[r2SCAN+rVV10] Ge₂TeSe in Pm, (110) surface plane: surface energy per unit area = 0.3 J/m²
[DFT-r2SCAN] rhombohedral PbNb₂O₆ in R3m, (011̄1) surface plane: surface energy per unit area = 0.8 J/m²
[DFT-r2SCAN] Sc₃Au₂Hg₃ in P6̄2m, (202̄1) surface plane: surface energy per unit area = 1.1 J/m²
[DFT-r2SCAN] TaNi₆Al in P6₃/mmc, (202̄1) surface plane, non-spin-polarized: surface energy per unit area = 2.7 J/m²